Compound; Symmetry; Theory; Remark; Result
ZrSiC2; R3m; revPBE; doubtful: it includes the strain energy of another functional's geometry; energy of formation 0.0 eV/atom
Sn2GeSe6; #12; HSE06+D3(BJ); doubtful: the step to a band edge, which was taken from another method's bands, may not hold here; theoretical smallest direct gap 0.814 eV